1. first TS of the aqueous GeH(SiH3)2-OH + HF reaction (Ge-O bond breaking, cluster model of SiGe), 3 further explicit waters, etchant at 1 mol/L, associative path; at this point: Ge-F forms and 4 H transfers: ωB97M-V/SMD//B3LYP-D4 Ge-O Wiberg bond order (bond to the leaving group) 0.54, intrinsic atomic orbital charge on the central Ge 0.49 e, intrinsic atomic orbital charge on the leaving O -0.87 e, Ge-F Wiberg bond order (forming bond) 0.21
2. fourth transition state in the aqueous cleavage of the Ge-O bond of Ge(OH)3-OSiH3 (a cluster model of SiGe's oxide) by water, 4 further explicit waters, in pure water, associative path; at this point: Ge-O breaks: ωB97M-V/SMD//B3LYP-D4 Ge-O Wiberg bond order (bond to the leaving group) 0.17, intrinsic atomic orbital charge on the central Ge 1.75 e, intrinsic atomic orbital charge on the leaving O -0.88 e
3. first transition state in the aqueous cleavage of the Ge-O bond of Ge(OH)3-OSiH3 (a cluster model of SiGe's oxide) by water, 2 further explicit waters, in pure water, associative path; at this point: Ge-O forms: ωB97M-V/SMD//B3LYP-D4 Ge-O Wiberg bond order (bond to the leaving group) 0.72, intrinsic atomic orbital charge on the central Ge 1.77 e, intrinsic atomic orbital charge on the leaving O -0.98 e, Ge-O Wiberg bond order (forming bond) 0.10
4. TS2 of Ge-O bond cleavage in the GeO model cluster Ge(OH)-OGeOH under aqueous acid hydrolysis with H3O⁺, 3 further explicit waters, etchant at 1 mol/L, associative path; at this point: H transfer: ωB97M-V/SMD//B3LYP-D4 Ge-O Wiberg bond order (bond to the leaving group) 0.64, intrinsic atomic orbital charge on the central Ge 0.90 e, intrinsic atomic orbital charge on the leaving O -0.82 e
5. intermediate in the aqueous cleavage of the Ge-O bond of Ge(SiH3)3-OH (a cluster model of SiGe) by OH⁻, 3 further explicit waters, etchant at 1 mol/L, associative path; at this point: adduct: ωB97M-V/SMD//B3LYP-D4 Ge-O Wiberg bond order (bond to the leaving group) 0.31, intrinsic atomic orbital charge on the central Ge 0.33 e, intrinsic atomic orbital charge on the leaving O -0.88 e
6. second transition state in the aqueous cleavage of the Ge-O bond of GeH2(GeH3)-OH (a cluster model of germanium) by OH⁻, 3 further explicit waters, etchant at 1 mol/L, associative path; at this point: Ge-O breaks and H transfer: ωB97M-V/SMD//B3LYP-D4 Ge-O Wiberg bond order (bond to the leaving group) 0.22, intrinsic atomic orbital charge on the central Ge 0.67 e, intrinsic atomic orbital charge on the leaving O -0.87 e
7. the intermediate in the aqueous cleavage of the Ge-O bond of GeH(GeH3)2-OH (a cluster model of germanium) by water, 3 further explicit waters, in pure water, associative path; at this point: adduct: ωB97M-V/SMD//B3LYP-D4 Ge-O Wiberg bond order (bond to the leaving group) 0.32, intrinsic atomic orbital charge on the central Ge 0.51 e, intrinsic atomic orbital charge on the leaving O -0.72 e
8. fifth transition state in the aqueous cleavage of the Ge-O bond of GeF3-OSiH3 (a cluster model of SiGe's oxide) by acid hydrolysis with H3O⁺, 3 further explicit waters, etchant at 1 mol/L, associative path; at this point: Ge-O breaks: ωB97M-V/SMD//B3LYP-D4 Ge-O Wiberg bond order (bond to the leaving group) 0.07, intrinsic atomic orbital charge on the central Ge 1.90 e, intrinsic atomic orbital charge on the leaving O -0.88 e
9. transition state 2 of the Ge(OH)3-OGe(OH)3 + OH⁻ reaction in aqueous solution (Ge–O scission, cluster model of GeO2), no further explicit waters, etchant at 1 mol/L, associative path; at this point: Ge-O breaks: ωB97M-V/SMD//B3LYP-D4 Ge-O Wiberg bond order (bond to the leaving group) 0.14, intrinsic atomic orbital charge on the central Ge 1.74 e, intrinsic atomic orbital charge on the leaving O -1.05 e
10. intermediate in the aqueous cleavage of the Ge-O bond of Ge(GeH3)(OH)2-OGeH3 (a cluster model of germanium's native oxide) by acid hydrolysis with H3O⁺, 3 further explicit waters, etchant at 1 mol/L, associative path; at this point: adduct: ωB97M-V/SMD//B3LYP-D4 Ge-O Wiberg bond order (bond to the leaving group) 0.48, intrinsic atomic orbital charge on the central Ge 1.30 e, intrinsic atomic orbital charge on the leaving O -0.78 e
11. second intermediate state on the reaction path for Ge–O bond rupture by HCl in water-solvated Ge(OH)-OGeOH (cluster model for GeO), 3 further explicit waters, etchant at 1 mol/L, its parts already together, associative path; at this point: adduct: ωB97M-V/SMD//B3LYP-D4 Ge-O Wiberg bond order (bond to the leaving group) 0.75, intrinsic atomic orbital charge on the central Ge 0.86 e, intrinsic atomic orbital charge on the leaving O -0.91 e